Calculated properties

According to r²SCAN+rVV10, ordered RuIn0.2Al0.8 in No. 123 (remark: doubtful: it includes the strain energy of another functional's geometry) has a formation enthalpy of -0.54 eV atom⁻¹.
According to BLYP, La2AgN2O in C2/m (remark: doubtful: it includes the strain energy of another functional's geometry) has a formation enthalpy of -1.32 eV atom⁻¹.
At the SCAN+rVV10 level, TiGe2 in No. 139 shows a formation enthalpy of -0.35 eV atom⁻¹.
According to RPA@r²SCAN, CdSnP2 in No. 115 has a formation enthalpy of -0.13 eV atom⁻¹. Measurements on CdSnP2 (I-42d) find a formation enthalpy of -89.8 kJ/mol, or -0.233 eV/atom.
At the PBEsol level, HgMg2SeTe2 in No. 21 shows a formation enthalpy of -0.62 eV atom⁻¹.
According to PBEsol, ZnIn2PbAs4 in No. 121 has a formation enthalpy of -0.09 eV atom⁻¹.
At the r2SCAN level, TiNbCo2Cu in No. 136 shows a formation enthalpy of -0.06 eV atom⁻¹.
At the WC level, TlRbK2Cl4 in P2/m shows a formation enthalpy of -1.73 eV atom⁻¹.